{"compound": "PtZrMg", "space_group": "P-62m", "method": "SevenNet-l3i5 (machine-learned potential)", "E_f [eV atom⁻¹]": -0.79}
{"compound": "B2Al2AsSb3", "space_group": "Fmm2", "method": "BEEF-vdW", "E_f [eV atom⁻¹]": 0.23}
{"compound": "Sn2Cd2Sr", "space_group": "P21/m", "method": "PET-OMat-S (machine-learned potential)", "E_f [eV atom⁻¹]": -0.34}
{"compound": "In2Mg4AsPN8", "space_group": "Pm", "method": "PET-OMat-S (machine-learned potential)", "E_f [eV atom⁻¹]": -0.56}
{"compound": "Ni2Cu4Pt", "space_group": "P-1", "method": "HSE06", "E_f [eV atom⁻¹]": 0.00}
{"compound": "Be3Cd2Te5", "space_group": "I-4m2", "method": "PBEsol", "E_f [eV atom⁻¹]": -0.31}
{"compound": "CoNaRb2H6", "space_group": "P-3m1", "method": "PBEsol", "E_f [eV atom⁻¹]": -0.26}
{"compound": "Hf3Sc5N8", "space_group": "R-3m", "method": "HSE06", "E_f [eV atom⁻¹]": -2.04}
{"compound": "Al2Co5Ti3", "space_group": "P4/mmm", "method": "PET-OMat-S (machine-learned potential)", "E_f [eV atom⁻¹]": -0.51}
{"compound": "2H-niobium(IV) selenide", "method": "rVV10", "remark": "doubtful: a label or description may not fit the structure that was computed", "E_f [eV atom⁻¹]": -0.79}
{"compound": "CdK2GeSe3S", "space_group": "Cmm2", "method": "r2SCAN", "E_f [eV atom⁻¹]": -0.97}
{"compound": "Sn3HfO8", "space_group": "C222", "method": "HSE06", "E_f [eV atom⁻¹]": -2.11}
{"compound": "NbScN2", "space_group": "P3m1", "method": "PET-OMAD-S (machine-learned potential)", "E_f [eV atom⁻¹]": -1.65}
{"compound": "Ga3Ir2Mg2", "space_group": "C2/m", "method": "r2SCAN", "E_f [eV atom⁻¹]": -0.52}
{"compound": "Ag4Cu4Co", "space_group": "I4/mmm", "method": "HSE06", "remark": "not the ground state", "E_f [eV atom⁻¹]": 0.09}
{"compound": "ZrTa2Fe3", "space_group": "P4/mmm", "system": "spins ferromagnetic", "method": "BEEF-vdW", "E_f [eV atom⁻¹]": -0.17}
{"compound": "RhV3Hf2", "space_group": "R-3m", "method": "r2SCAN", "E_f [eV atom⁻¹]": -0.38}
{"compound": "Na2BaSiS3Se", "space_group": "P1", "method": "PBEsol", "remark": "doubtful: it relaxed to a cell whose proportions differ from the given one's by over 8%", "E_f [eV atom⁻¹]": -1.30}
{"compound": "Ga3Zn4AgY2", "space_group": "P-4m2", "method": "PBEsol", "E_f [eV atom⁻¹]": -0.43}
{"compound": "Fe2Si", "space_group": "P-3m1", "system": "spins ferromagnetic", "measured": "Fe2Si (phase not stated): formation enthalpy -77.9 kJ/mol", "method": "PBEsol", "E_f [eV atom⁻¹]": -0.48}
{"compound": "CoFe8", "space_group": "I4/mmm", "method": "r2SCAN", "E_f [eV atom⁻¹]": -0.06}
{"compound": "SnGe2Br6", "space_group": "C2/m", "method": "rSCAN", "remark": "doubtful: it includes the strain energy of another functional's geometry", "E_f [eV atom⁻¹]": -0.75}
{"compound": "Ag4Au3", "space_group": "I4/mmm", "method": "MS-B86bl", "remark": "doubtful: it includes the strain energy of another functional's geometry", "E_f [eV atom⁻¹]": -0.01}
{"compound": "Rh2VMn", "space_group": "P4/mmm", "method": "SevenNet-l3i5 (machine-learned potential)", "remark": "not the ground state; doubtful: it relaxed to a cell whose proportions differ from the given one's by over 8%", "E_f [eV atom⁻¹]": -0.29}